Simulation summary

- tetragonal lithium scandium oxide LiSc<sub>2</sub>O<sub>3</sub> (space group I4<sub>1</sub>/amd): a learned potential, on slabs that it relaxed and DFT didn't average surface energy of the equilibrium crystal shape from slabs relaxed with a machine-learned potential rather than DFT 1.35 J m-2, area fraction of the dominant facet family in the Wulff shape (MLIP-relaxed slabs, no DFT relaxation) 31 %, equilibrium crystal shape (ECS) flatness (slabs relaxed by ML potential, not DFT) 1, Wulff shape elongation (MLIP-relaxed slabs, no DFT relaxation) 1, Wulff shape sphericity (MLIP-relaxed slabs, no DFT relaxation) 0.88